We ran r2SCAN molecular dynamics on the recoil ejection of O from the surface of pristine Cu(111) after an uptake of 4.6 O atoms nm⁻² (O recoil perpendicular to and away from the surface, outermost site, 3 O–Cu surface bonds, cell area 0.66 nm², 0 K) (remark: not checked against measurements) and found that its outward kinetic energy left to the O once it has escaped (estimated after a recoil of 5.092 eV) is 0.10 eV and its outward kinetic energy left to the O once it has escaped (estimated after a recoil of 6.972 eV) is 2.09 eV.